HfSiO4 (I41/amd), F on O's site next to La on Hf's site, charge -1, spin 1/2, about Cs symmetry, nucleus: F with 1 Si at 1.85 Å, 1 Hf at 2.37 Å and 1 La at 2.42 Å, part of the defect, 1.85 Å from the atom with the most spin / HSE06 (remark: this charge is never the stable one; in a test radical the isotropic part was over 25% off the all-electron value) / smallest-magnitude principal value of the ¹⁹F hyperfine tensor -1.66 MHz / intermediate-magnitude principal value of the ¹⁹F hyperfine tensor -5.92 MHz / largest-magnitude principal value of the ¹⁹F hyperfine tensor -6.73 MHz / core-polarization contribution to the isotropic ¹⁹F hyperfine constant 0.53 MHz
4H-SiC (P63mc), B on Si's site next to interstitial F, 4H polytype, charge -1, spin 1/2, on the quasi-cubic site of Si, about C1 symmetry, nucleus: F with 1 B at 1.39 Å, part of the defect, 1.9 Å from the atom with the most spin / HSE06 (remark: this charge is never the stable one; in a test radical the isotropic part was over 25% off the all-electron value) / smallest-magnitude principal value of the ¹⁹F hyperfine tensor 1113 MHz / intermediate-magnitude principal value of the ¹⁹F hyperfine tensor 1114 MHz / largest-magnitude principal value of the ¹⁹F hyperfine tensor 1482 MHz / core-polarization contribution to the isotropic ¹⁹F hyperfine constant -65.1 MHz
cubic Y2O3 (Ia-3), Ca on Y's site next to F on O's site, charge +1, spin 1/2, on the Y site with 6 O at a mean 2.28 Å, about C1 symmetry, nucleus: F with 3 Y at 2.34 to 2.47 Å and 1 Ca at 2.43 Å, part of the defect, 3.65 Å from the atom with the most spin / HSE06 (remark: in a test radical the isotropic part was over 25% off the all-electron value) / smallest-magnitude principal value of the ¹⁹F hyperfine tensor 1.35 MHz / intermediate-magnitude principal value of the ¹⁹F hyperfine tensor -1.91 MHz / largest-magnitude principal value of the ¹⁹F hyperfine tensor -2.03 MHz / core-polarization contribution to the isotropic ¹⁹F hyperfine constant 0.12 MHz